Simulation summary

A Ba-on-Ca antisite in Ba2C6CaN6O6 (R-3, #148) (μi fixed by the host's decomposition phases) was studied in r²SCAN with HSE06 band edges, where its E_form (EF at midgap) equals 0.29 eV. CY3 (R-3m, #166) was studied in r2SCAN meta-GGA, where its Vzz(C) equals 0.58 ×10²¹ V/m² and its (Vxx − Vyy)/Vzz at the C site equals 0.00. CFe2Si2Y2 (C2/m, #12) was studied in r²SCAN+SOC, where its orbital moment μL of Y for spins parallel to [1 0.20 0.51] equals 0.000 μB, its orbital moment μL of Fe for spins parallel to [1 0.20 0.51] equals 0.047 μB, its orbital moment μL of Y for spins parallel to [0.01 1 0.16] equals -0.003 μB and its orbital moment μL of Fe for spins parallel to [0.01 1 0.16] equals 0.028 μB. Within r²SCAN with HSE06 band edges, Sb incorporated on the Ge sublattice in CaGeO3 (P-1, #2) (2i, frac. coords. 0.15 0.91 0.22, growth conditions minimizing the defect's E_form) (remark: further charges may be stable) is found to have a defect formation energy ΔHD,q (q = +1, EF = EV) of -1.40 eV, a defect formation energy ΔHD,q (q = 0, EF = EV) of 2.21 eV and a defect formation energy ΔHD,q (q = -1, EF = EV) of 5.81 eV. FeMg2Sc6 (Amm2, #38) was studied in r²SCAN+SOC, where its magnetocrystalline anisotropy constant equals 0.044 MJ/m³ and its magnetic anisotropy energy (MAE) equals 0.057 meV per magnetic atom. Al2Mg2Se3Te2 (P-3m1, #164) was studied in r²SCAN+SOC, where its undoped electrical conductivity over relaxation time along the a axis at 900 K equals 3.3e-05 ×10¹⁸ per Ω m s and its ratio of c-axis electrical conductivity to relaxation time at 900 K without doping equals 2.9e-06 ×10¹⁸ per Ω m s. CdCu2S2Se2Sn (Fmm2, #42) was studied in HSE06+SOC, where its ni at 600 K equals 5.9e+15 cm^-3 and its ni at 900 K equals 1.9e+17 cm^-3. Within r2SCAN meta-GGA, Ir2Ni3Rh3 (C2/m, #12) is found to have a Vzz(Ir) of -5.32 ×10²¹ V/m², a (Vxx − Vyy)/Vzz at the Ir site of 0.99, an abs(CQ) for Ir of 105 MHz and an Ir NQR frequency ν_NQR (highest line) of 60.4 MHz. the phosphorus(010) (Cmce)/silica(101) (I-42d) interface was studied in r²SCAN+rVV10 with HSE06 band edges, where its valence-band edge of P above that of SiO2 equals 5.59 eV and its conduction-band edge of P above that of SiO2 equals -1.84 eV. ClNa3O4W (P4/nmm, #129) (temperature: 300 K) was studied in r2SCAN meta-GGA, where its wavenumber below which vibrational modes carry 50% of the heat current equals 58 cm⁻¹ and its wavenumber below which vibrational modes carry 90% of the heat current equals 280 cm⁻¹. Within r2SCAN meta-GGA, CrMo3 (Fm-3m, #225) is found to have a Curie temperature TC of 538 K, a mean-field transition temperature TMF of 555 K, a paramagnetic Curie temperature θp of 555 K and a magnon bandwidth of 299 meV. Within r2SCAN meta-GGA, the 193Ir Mössbauer spectrum of IrO6PtZn (P-31c, #163) is found to have an Ir Mössbauer ΔEQ of 1.05 mm/s, a Vzz(Ir) of 6.78 ×10²¹ V/m² and a (Vxx − Vyy)/Vzz at the Ir site of 0.04.